## amorphous InGaZnO4 with 6.9 OH per nm², reaction O-H* + Si2Cl6 → O-Si(SiCl3)Cl2* + HCl (first ligand exchange; SiCl3 = trichlorosilyl), 1.16 nm² cell
HSE06-D3(BJ)//r2SCAN+rVV10 results
remark: r2SCAN+rVV10 missed its lab check on barriers; a barrierless path may exist; a more strongly bound state lies off this path; one patch of a glass that a learned potential made
energy barrier measured from the adsorbed state: 0.37 eV
maximum uphill energy along the full pathway through desorption, from any state to any later one: 0.46 eV

## amorphous Ga-Zn oxide (Ga:Zn = 5:1), Ga atom (neighbours O at 1.82, 1.90 and 1.93 Å; H at 2.03 Å; nearest metal Ga at 2.87 Å; 1.67 Å from the defect) at an O vacancy holding one H (charge 0; as H on metal; the missing O was bonded to 3 Ga; nearest metals Ga at 1.3 Å, Ga at 1.7 Å, Ga at 2.8 Å, Ga at 3.3 Å and Ga at 3.5 Å)
HSE06 on r2SCAN geometries results
remark: not checked against measurements; a learned potential made the glass; this method's Ga and In couplings were 30 to 70% too small in two measured radicals; the isotropic part lacks core polarization; this form is never the stable one in HSE06
isotropic ⁶⁹Ga hyperfine interaction A$_{iso}$: 612 MHz
principal hyperfine parameter A$_{ii}$(⁶⁹Ga), smallest by absolute value: 577 MHz
intermediate-magnitude principal value of the ⁶⁹Ga hyperfine tensor: 582 MHz
largest-magnitude principal value of the ⁶⁹Ga hyperfine tensor: 678 MHz

## quartz (SiO$_{2}$) (P3$_{2}$21), diffusion of O-site S via O vacancies, path: the lowest for long-range travel along one line, charge 0
r2SCAN meta-GGA results
remark: a rival form or path lies close; not checked against measurements
activation energy for migration under hydrostatic strain, volume change -1.5%: 4.812 eV
activation energy for migration under hydrostatic strain, volume change +1.5%: 4.815 eV
migration energy at -2% biaxial strain in the (001) plane: 4.731 eV
migration energy at +2% biaxial strain in the (001) plane: 4.865 eV
migration energy at -1% strain under uniaxial stress along [100], most favorable orientation: 4.744 eV
migration energy at +1% strain under uniaxial stress along [100], most favorable orientation: 4.808 eV

## bare Ru(0001), surface Ru atom (bonded to 9 Ru, and to O and C of the adsorbate; level with the adsorbate-free surface's top heavy atom; one of 2 alike) beside the adsorbed product of the step Ru(dmbd)(CO)3 → Ru(dmbd)(CO)2* + CO* (dmbd = 2,3-dimethylbutadiene), coverage 0.99 per nm²
PBEsol ΔSCF on r2SCAN+rVV10 geometries results
remark: its lab check passed, but had no case like this; the product may have lower forms
Ru 3d5/2 core-electron binding energy (CEBE) from E$_{F}$ on a scale anchored to one measured line: 279.84 eV
Ru 3d5/2 binding energy shift relative to the substrate peak: -0.15 eV

## cubic Mo (Im$\bar{3}$m), interstitial C paired with Ti substituting for Mo, supercell of 108 sites, pair distance 2.19 Å, 4 shared host neighbours, C with 5 neighbouring Mo
r2SCAN meta-GGA results
relaxation volume change ΔV$_{rel}$ on pairing: 0.2 Å3
largest displacement among the host lattice atoms: 0.36 Å
Ti Bader charge: 1.28 e
minimum Ti-Mo distance: 2.76 Å
off-centre shift of titanium relative to its lattice site: 0.06 Å
C Bader charge: -1.54 e

## diamond cubic Si (Fd-3m), C on Si's site next to a vacancy of Si, in the lowest form on its migration path
HSE06 hybrid DFT results
remark: a rival form or path lies close; the same calculation in r2SCAN missed its lab check
Ω$_{rel}$ for q = -1 with E$_{F}$ at the valence-band maximum: -32.6 Å3
trace of the relaxation volume tensor for q = -1, E$_{F}$ at the CBM: -29.8 Å3

## tungstenite (WS$_{2}$) (P6$_{3}$/mmc), Ta$_{i}$ defect
HSE06 hybrid DFT results
closest tantalum–sulfur distance, charge state +2: 2.49 Å
closest tantalum–sulfur distance, charge state 0: 2.30 Å
closest tantalum–sulfur distance, charge state -1: 2.28 Å

## hexagonal La2O3 (P-3m1), Si on La's site next to a vacancy of O, in its lowest form at each charge
r2SCAN meta-GGA results
remark: its two charges lie on unlike sites or axes; not checked against measurements
(2+/+) CTL above the VBM: 3.29 eV
pressure derivative of the (+2/+1) level position above the valence-band maximum: -3 meV/GPa
pressure coefficient of E$_{C}$ − ε(+2/+1): 5 meV/GPa

## baddeleyite-type HfO$_{2}$, H$_{i}$-F$_{O}$, charge -2, at a 4-fold site of O, C1 symmetry, local vibrational mode: the highest of 3
r2SCAN meta-GGA results
harmonic wavenumber: 1724 cm-1
harmonic frequency with the defect's H replaced by D: 1226 cm-1